Computed values

crystal	symmetry	system	theory	average volume per atom [Å^3/atom]
orthorhombic TaNbMo2	Pmmm	(010)-plane biaxial strain: -1%	SOGGA	16.0
tetragonal NiIrCu6	P4/mmm	-	DFT-r2SCAN	11.8